{"formula": "a single Zn adatom at a B step (with a triangular microfacet) of Al(111)", "xc": "r2SCAN+rVV10", "shortest distance to an Al atom at the bottom of the step [Å]": 2.58, "absolute value of the Hirshfeld magnetic moment at the step's foot [Bohr magnetons]": 0.00}